[rev-vdW-DF2//r2SCAN+rVV10] bare Ru(0001), bis(cyclopentadienyl)dimethylhafnium adsorbed on a full inhibitor layer of 3-hexyne (bound by hexyne → C6H9* + ½ H2; 3.2 per nm²), less one molecule per cell,, 1.57 nm² cell (remark: not checked against measurements): molecular adsorption energy (negative if bound) = -0.51 eV
[transition-state theory on HSE06-D3(BJ)//r2SCAN+rVV10] amorphous HfO2 with 6.7 OH/nm², H2O adsorbed on a full inhibitor layer of aniline (bound by aniline + OH* → C6H6N* + H2O; 4.2 per nm²), 1.19 nm² cell, gas at 10 Pa (remark: r2SCAN+rVV10 missed its lab check on layers' densities and losses; one patch of a glass that a learned potential made): log10 of the equilibrium fractional coverage by the intact molecule, ignoring reactions (250 °C) = -3.7
[transition-state theory on r2SCAN+rVV10] bare TiN(100), reaction Ru(tmm)(CO)3 → Ru(tmm)(CO)2* + CO* (Ru(tmm)(CO)3 = tricarbonyl(trimethylenemethane)ruthenium) at a full inhibitor layer of diethyl sulfide (bound by Et2S → C2H5S* + C2H5*; 2.2 per nm²), 1.78 nm² cell, gas at 10 Pa (remark: not checked against measurements; a higher saddle may lie on the way; an unconfirmed saddle; other bonds change too; with estimated vibrations): log10 of the prefactor of the reaction from the adsorbed state in s⁻¹ (250 °C) = 13.1, log10 of the rate constant of the reaction from the adsorbed state in s⁻¹ (250 °C) = -7.9
[HSE06-D3(BJ)//r2SCAN+rVV10] amorphous SiO2 with 4.1 OH/nm², reaction O-H* + RuCpEt(CO)2 → O-Ru(C5H5)(CO)2* + C2H6 (RuCpEt(CO)2 = dicarbonyl(cyclopentadienyl)(ethyl)ruthenium) at a full inhibitor layer of bis(dimethylamino)dimethylsilane (bound by SiMe2(NMe2)2 + H* → SiC4H12N* + C2H7N; 2.1 per nm²), less one molecule per cell,, 1.45 nm² cell (remark: not checked against measurements; one patch of a glass that a learned potential made; the reference layer relaxed to a lower form; the slab has a lower form): transition-state energy (relative to the separated reactants) = 1.13 eV, activation barrier (from the adsorbed state) = 1.97 eV, shift of the transition-state energy by the inhibitor (inhibited less uninhibited surface, each at its best site) = 1.07 eV, reaction energy (from the separated reactants to the adsorbed products) = -0.64 eV, reaction energy (from the separated reactants to the separated products) = -0.40 eV
[transition-state theory on rev-vdW-DF2//r2SCAN+rVV10] W(110), with half a layer of O in threefold hollows (2×1), MoO2Cl2 adsorbed, 1.13 nm² cell, gas at 10 Pa (remark: not checked against measurements; a bond of the adsorbed molecule is much longer than in the gas): log10 of the equilibrium fractional coverage by the intact molecule, ignoring reactions (250 °C) = 0.0